At the DD-PBE0 on HSE06 geometries level, a germanium–lithium defect pair (Ge_Ga–Li_Ga) in GaN (charge +1, spin 1, about C1 symmetry, nucleus: N with 3 Ga at 1.94 to 1.95 Å and 1 Li at 2.33 Å, with the most spin) shows an isotropic ¹⁴N hyperfine coupling a of 12.0 MHz, an axial ¹⁴N hyperfine coupling b (A∥ = a + 2b) of 16.8 MHz, a quadrupole coupling eQVzz/h of ¹⁴N of 3.97 MHz and a net spin on the atom (in its Voronoi cell) of 0.727 electrons.